Computed values

Calculations on Li2MgCd [Fm-3m, no. 225] with GGA-PBE yield a V/N of 18.7 A^3/atom.
With PET-OMat-S (machine-learned potential), we obtain for the (100) face of LaPd2Sb2 [P4/nmm, no. 129] (9.3 Å slab) a specific surface energy of 0.68 J/m^2.
Calculations on the (001) face of galena (lead monosulfide) (11.8 Å slab) with GGA-PBE yield a calculated minimum vertical band gap of 1.323 eV. Measurements on bulk PbS (rocksalt, Fm-3m) find a smallest direct gap of 0.41 eV (300 K, direct).
With PET-OMat-S (machine-learned potential), we obtain for Cu5Zn2 [C2/m, no. 12] an arithmetic mean of the Voigt and Reuss shear moduli of 39.26 GPa and a polycrystalline Young's modulus (Hill) of 106.5 GPa.